crystal; space group; theory; enthalpy of formation [eV/atom]
Ba2Sr2SnS5; Cm; PET-OMat-S (machine-learned potential); -1.8